Simulation summary

Formula, Space group, Case, Functional, Remark, Result
Sc3NO3, P2_1/m, "(010) face, film thickness 7.8 Å", HSE12, -, conduction band minimum below the vacuum level 2.2 eV
WSnS4, Pmmn, "sheet, 2 layers", HSE06, -, calculated energy gap 0.0 eV
Si2GeSn, Pmm2, "Bi substituting for Sn (next to 2 Ge and 2 Sn), 1 in 8", HSE06, -, substitution energy 1.0 eV
Sr2Ta2O7, C2/m, "N substituting for O (NO) (3-fold site), substitution level 1/21", vdW-DF-cx, -, net spin magnetisation per cell 1 Bohr magnetons; largest on-site spin moment 0.699 Bohr magnetons
CsZnAs, P-6m2, "(11-20) face, film thickness 4.2 Å", HISS+SOC, -, calculated minimum direct band gap 1.947 eV
Ag9Cu, P4/mmm, "(101) face, film thickness 11.3 Å", HSE03, doubtful: it includes the strain energy of another functional's geometry, E_surf 0.9 J/m^2
MgLa2MnO6, R-3, -, PBEsol+DMFT, -, largest lasting magnetic moment of any d shell in the paramagnetic regime 2.924 Bohr magnetons; largest instantaneous d-shell magnetic moment 3.127 Bohr magnetons
ScCoZn, P31m, -, r2SCAN, -, unit-cell edge length a 6.611 Å; cell parameter along the c axis 3.582 Å
Ti2Ag5, I4/mmm, "(110) face, film thickness 6.1 Å", EAM (force field), -, E_surf 1.1 J/m^2
Pt5Ni3Cu8, C2/m, "Pd substituting for Pt (site 1 of 3), 1 in 15", HSE06, -, substitution energy 0.2 eV
InGaSe2, C2/m, "freestanding sheet, number of layers: 1", r2SCAN+D3(BJ), -, conduction band minimum below the vacuum level 4.0 eV
V6GeSb, Pm-3, "Si substituting for Sb (Si_Sb), substitution level 1/4", r2SCAN, -, unit-cell edge length a 4.797 Å; mean distance between the dopant and its 12 nearest neighbours 2.612 Å; change in average atomic volume -1.778 %
BaIrP, Cmce, -, HSE06, doubtful: it includes the strain energy of another functional's geometry, E_form -1.1 eV atom⁻¹
Fe3Si, Fm-3m, "W substituting for Fe (WFe) (next to 4 Fe and 4 Si), substitution level 1/24", r2SCAN, -, DOS near EF (about ±0.4 eV) 0.709 states/eV per atom; spin polarization ratio near the Fermi energy -37.92 %; net spin magnetisation per cell 50.1 Bohr magnetons; largest on-site spin moment 2.752 Bohr magnetons
CsRb2Ag3Bi2, R-3m, -, PET-MAD-S 1.6 (machine-learned potential), -, compression modulus 16 GPa
Pt5Pd2Zn, I4/mmm, "Au substituting for Pt (next to 8 Pt and 4 Zn), 1 in 25", BLYP, doubtful: it includes the strain energy of another functional's geometry, substitution energy 0.6 eV
ScV4Al8, I4/mmm, "neutral vanadium-site vacancy (v_V), supercell size: 26 atoms", HSE06, -, DOS near EF (about ±0.4 eV) 0.472 states/eV per atom
Sr2SnSb2, P4/mbm, "(100) face, film thickness 8.2 Å", PET-OMAD-S (machine-learned potential), -, E_surf 0.5 J/m^2
Ti2TaRu4Al, P4/mmm, "Fe substituting for Ru (FeRu), substitution level 1/16", HSE06, -, DOS near EF (about ±0.4 eV) 0.085 states/eV per atom
Fe2PdNi6, -, "(001) film, about 7 Å thick (on the ordered crystal's own axes), with Pt for the outermost Ni", LDA, -, net magnetization 1.1 μ_B/atom
tetragonal SrCuO2, -, "H substituting for O (HO), substitution level 1/16", HSE06, -, DOS near EF (about ±0.4 eV) 0.132 states/eV per atom
Hf2MoO6, C2/m, -, PBEsol, -, E_form -3.0 eV atom⁻¹
MgScRhZn, F-43m, -, LDA, -, DOS near EF (about ±0.2 eV) 0.609 states/eV per atom; mean magnitude of the group velocity on the Fermi surface 5.723 10⁵ m/s
FePt5, P-62m, "(10-10) face, film thickness 16.5 Å", v2-sregTM, -, electron work function 5.2 eV
Sr3Pd, Cmcm, "neutral O interstitial defect (O_i), palladium-rich, 24 atoms/cell", HSE06, doubtful: it includes the strain energy of another functional's geometry, E_form -4.6 eV
Ge5Si3, P-4m2, "In substituting for Ge (InGe) (site 3 of 3), substitution level 1/20", OFR2, -, calculated largest spacing between adjacent energy levels near the Fermi level 0.234 eV; calculated energy separation between the highest filled and lowest empty states 0.000 eV
MgAgCl3, P-31m, "Cu substituting for Mg (CuMg), substitution level 1/6", OFR2, doubtful: it includes the strain energy of another functional's geometry, substitution energy 4.3 eV
CaIr2B2, Fddd, -, LDA, -, DOS near EF (about ±0.2 eV) 0.170 states/eV per atom
Pd6CuAl2, Fmmm, "(001) face, film thickness 18.2 Å", HSE03, -, electron work function 4.8 eV
L21 Co2FeAl, -, "vanadium substituting for Co, substitution level 1/16", PBEsol, doubtful, unit-cell edge length a 5.641 Å; mean distance between the dopant and its 8 nearest neighbours 2.478 Å; change in average atomic volume 0.768 %
Sc2CoSnO6, R3, -, HSE06, -, calculated largest spacing between adjacent energy levels near the Fermi level 4.098 eV; calculated energy separation between the highest filled and lowest empty states 4.098 eV; largest on-site spin moment 2.691 Bohr magnetons
CrPt3, I4/mmm, "neutral Cr-site vacancy (VCr), supercell size: 32 atoms", HSE06, -, DOS near EF (about ±0.4 eV) 0.734 states/eV per atom; spin polarization ratio near the Fermi energy 2.22 %; net spin magnetisation per cell 3.583 Bohr magnetons; largest on-site spin moment 3.424 Bohr magnetons